Task: estimate the hybrid DFT (HSE06) result for Mg4LaAg in #123 (remark: doubtful).
Answer: density of states within about 0.2 eV of the Fermi level 0.453 states/eV per atom

Task: estimate the r²SCAN+rVV10 result for YNi2Ga2C in #123.
Answer: density of states within about 0.2 eV of the Fermi level 0.398 states/eV per atom

Task: estimate the optB88-vdW result for palladium monosilicide in #63.
Answer: density of states within about 0.2 eV of the Fermi level 0.302 states/eV per atom and mean Fermi velocity 5.491 10⁵ m/s

Q: What does DFT (PBEsol) give for Hf4C2AsSe in #187?
A: The density of states within about 0.2 eV of the Fermi level is 0.309 states/eV per atom, the shear modulus (Hill average) is 120.1 GPa, the Young's modulus (Hill average) is 294.3 GPa, the elastic constant C11 is 303.8 GPa, the elastic constant C12 is 96.99 GPa and the elastic constant C13 is 119.7 GPa.

Q: What does optB88-vdW give for YPd2ZnGa2 in P-3m1?
A: The density of states within about 0.2 eV of the Fermi level is 0.444 states/eV per atom.

Q: What does rev-vdW-DF2 give for HfWPt4 in #47?
A: The density of states within about 0.2 eV of the Fermi level is 0.516 states/eV per atom.

Task: estimate the DFT (r2SCAN) result for ZrAuZn in P63/mmc.
Answer: density of states within about 0.2 eV of the Fermi level 0.451 states/eV per atom, Drude plasma energy (mean over directions) 5.370 eV, Drude plasma energy (in the basal plane) 3.590 eV, Drude plasma energy (along c) 7.794 eV, resistivity times mean free path, ρλ (mean over directions) 11.25 10⁻¹⁶ Ω m² and resistivity times mean free path, ρλ (in the basal plane) 23.57 10⁻¹⁶ Ω m²

Q: What does BEEF-vdW give for CdSn3Se4 in #123?
A: The density of states within about 0.2 eV of the Fermi level is 0.087 states/eV per atom.

Task: estimate the DFT (r2SCAN) result for TaPt in #63 (-1.5% isotropic strain within the (010) plane).
Answer: density of states within about 0.2 eV of the Fermi level 0.799 states/eV per atom, mean Fermi velocity 3.731 10⁵ m/s, energy relative to the unstrained cell 10.28 meV/atom and mean in-plane stress, positive in tension -6.314 GPa

Task: estimate the DFT (r2SCAN) result for Sb3AlAs4 in P3m1 (on the lattice of In3AlAs4).
Answer: density of states within about 0.2 eV of the Fermi level 0.380 states/eV per atom

Q: What does hybrid DFT (HSE06) give for B2 PdCu in #221?
A: The density of states within about 0.2 eV of the Fermi level is 0.216 states/eV per atom and the mean Fermi velocity is 9.082 10⁵ m/s.

Task: estimate the DFT-LDA result for Cu2AuIn2 in #156 (in the Ni2AuIn2 lattice).
Answer: density of states within about 0.2 eV of the Fermi level 0.246 states/eV per atom